We ran r2SCAN meta-GGA on a neutral H interstitial defect (H_i) in C5SiTa5Ti (Cm, monoclinic) (supercell size: 36 atoms, reference: pure elements) and found that its formation energy is 0.42 eV.
We ran DFT (PBEsol) on a neutral N interstitial defect (N_i) in ordered Sr1.5Ca0.5Zn (P4/mmm, tetragonal) (supercell size: 24 atoms, reference: pure elements) and found that its formation energy is -2.00 eV.
When a neutral vacancy on the Ga sublattice (VGa) in AgGa2La8 (P-1, triclinic) (supercell size: 33 atoms, reference: pure elements) is calculated with PET-OMat-S (machine-learned potential), the formation energy is 1.80 eV.
We ran rev-vdW-DF2 on neutral antisite Nb on the Pt sublattice (NbPt) in CuMo4NbPt2 (P-4m2, tetragonal) (supercell size: 32 atoms, reference: pure elements) (remark: doubtful: it includes the strain energy of another functional's geometry) and found that its formation energy is 1.07 eV.